compound, space group, method, result
KV2AsO8, C2/m, r²SCAN, mean Bader charge (K) 0.90 e; mean Bader charge (V) 2.28 e; mean Bader charge (As) 2.99 e; mean Bader charge (O) -1.06 e
BaCaPtSi3, Fmmm, r²SCAN, volume 23 Å³/atom
SrAg₂ZnSn, "Imm2, No. 44", r²SCAN, elastic constant (C44) 19.5 GPa; elastic constant (C55) 24.3 GPa; elastic constant (C66) 12.2 GPa
Fe3Pd12Al, P4/mmm, r²SCAN, formation energy -0.3 eV/atom